- In2TaScAs2 (No. 22): r2SCAN meta-GGA mean density of states in a window of roughly ±0.2 eV centred on E_F 0.429 states/eV per atom
- LuS (P63/mmc): revPBE mean density of states in a window of roughly ±0.2 eV centred on E_F 0.575 states/eV per atom, mean Fermi velocity ⟨v_F⟩ 4.695 10⁵ m/s
- AuInSb2 (No. 156): DFT (PBE) mean density of states in a window of roughly ±0.2 eV centred on E_F 0.590 states/eV per atom, mean Fermi velocity ⟨v_F⟩ 5.918 10⁵ m/s
- TiAlN2 (P-4m2), on the lattice of GaAlN2: DFT (PBEsol) mean density of states in a window of roughly ±0.2 eV centred on E_F 0.536 states/eV per atom, mean Fermi velocity ⟨v_F⟩ 3.214 10⁵ m/s
- NiTiZr2Si4 (No. 6), -1% uniaxial strain along [010]: PW91 mean density of states in a window of roughly ±0.2 eV centred on E_F 0.513 states/eV per atom
- YFe2 (Fd-3m): DFT (PBE) mean density of states in a window of roughly ±0.2 eV centred on E_F 0.956 states/eV per atom, spin polarization near the Fermi level 1.06 %, maximum local spin moment 1.788 μB; vs experimental value: ordered moment 1.77 μB (MgCu2 type, for Fe)
- Ba2SbTaO6 (No. 123): DFT-LDA mean density of states in a window of roughly ±0.2 eV centred on E_F 0.115 states/eV per atom
- Nb2CS2, atomically thin sheet, +3% uniaxial strain along a shortest lattice vector: DFT (PBE) mean density of states in a window of roughly ±0.2 eV centred on E_F 0.293 states/eV per atom
- SnCuAg2 (No. 25), +3% shear strain between [001] and [100]: rev-vdW-DF2 mean density of states in a window of roughly ±0.2 eV centred on E_F 0.257 states/eV per atom
- ZrHf2C2N (No. 107): AM05 mean density of states in a window of roughly ±0.2 eV centred on E_F 0.208 states/eV per atom
- B2 AuZn (Pm-3m): DFT (PBEsol) mean density of states in a window of roughly ±0.2 eV centred on E_F 0.231 states/eV per atom, mean Fermi velocity ⟨v_F⟩ 14.83 10⁵ m/s, melting temperature T_m 845.2 K; vs experimental value: melting point 760 °C
- ZnHg2Pd (No. 25): DFT (PBE) mean density of states in a window of roughly ±0.2 eV centred on E_F 0.323 states/eV per atom, mean Fermi velocity ⟨v_F⟩ 9.232 10⁵ m/s